Computed values

Crystal & Symmetry & System & Method & Result & measured \\
\hline
ordered ZnTe0.25Se0.75 & #121 & temperature: 300 & r2SCAN & κph ∥ c (300 K, BTE, r2SCAN) 12.54 W/m·K & - \\
CdAg2GeTe4 & #121 & temperature: 300 & Boltzmann equation in r2SCAN & r2SCAN average phonon linewidth-to-frequency ratio at 300 K 5.1 %; fraction of the phonon thermal conductivity carried by interband tunneling at 300 K (r2SCAN BTE) 8.39 % & - \\
Al4ZnAs4Se & #160 & - & G₀W₀@r2SCAN (with r2SCAN's spin-orbit coupling added) & calculated spin-orbit-corrected G0W0 minimum direct gap 2.61 eV; calculated energy difference between the lowest direct and fundamental quasiparticle gaps (G₀W₀ including spin–orbit coupling) 0.24 eV & - \\
MgNiGe & Pnma & - & r2SCAN & B0 107 GPa & - \\
USc2O6 & #136 & - & AMSET without the carriers' screening of phonons (r2SCAN's bands fitted to HSE06's, with spin-orbit coupling) & AMSET electron drift mobility at T = 900 K 0.0 cm²/Vs; AMSET-calculated power factor (PF) at 900 K, maximised over electron concentration 0.1 μW/(cm K²); thermoelectric power from AMSET for 10¹⁹ electrons/cm³ at 900 K -624 μV K⁻¹; maximum n-type thermoelectric figure of merit at 900 K for an assumed κL 0.01; electron mobility μe at 900 K along the second-highest-mobility axis (AMSET) 0.0 cm²/Vs; polar optical phonon scattering rate of electrons in the pure crystal at 900 K 827.0 per ps & - \\
YB12 & Fm-3m & - & r2SCAN & enthalpy of formation -0.27 eV/atom & - \\
Bi2Ge3O9 & P63/m & - & BSE on r2SCAN & O K-edge XLD 1.25 Mb; Bethe-Salpeter exciton binding energy Eb of the first O 1s absorption peak 0.3 eV & - \\
Au3Rb2 & #71 & - & r2SCAN+rVV10 & net magnetization 0.00 μB per atom & - \\
Co2ZnO4 & #227 & - & r2SCAN+U & ρ 6.25 g/cm^3; energy relative to competing phases -47 meV atom⁻¹ & - \\
Sc5O6 & C2/m & (11-1) surface & r2SCAN & E_surf 1.32 J m-2 & - \\
FeCu4Ge2S7 & #5 & - & r2SCAN & ρ 4.40 g/cm^3; energy relative to competing phases 0 meV atom⁻¹; cohesive energy Ec 3.93 eV/atom & density = 4.35 g/cm³ (monoclinic, X-ray density) \\
TaGaSrO5 & #15 & - & r2SCANh & calculated smallest valence-to-conduction band separation at the same k-point 5.15 eV; bandgap calculated with spin–orbit coupling (SOC) 5.04 eV; ρ 6.40 g/cm^3; energy relative to competing phases -6 meV atom⁻¹ & - \\
CaSc2Te4 & P2/m & - & strained cells' levels (r2SCAN, without spin-orbit coupling) & DP constant for holes 2.5 eV & - \\
CuGePS & #160 & - & r2SCAN & visible light transmission (VLT) at 10 nm film thickness 51 %; −ε1/ε2 at 633 nm 0.00; reflectivity at 633 nm 31 %; variation of reflectance R with polarisation at 633 nm 8 points; imaginary part of the interband dielectric function averaged over 800–2500 nm 3.1; volume-normalized absorption cross-section of a small spherical particle in water, averaged over λ = 700–1350 nm 2.5 μm² per μm³ & - \\
Tb2TeS2 & #71 & - & HSE06 & enthalpy of formation -2.11 eV/atom & - \\
CoCu2SiO5 & #15 & - & r2SCAN+U & maximum magnetic moment on an individual atom 2.98 Bohr magnetons; net magnetization 0.00 T; E(lowest non-FM order) − E(FM) -35 meV per magnetic atom & - \\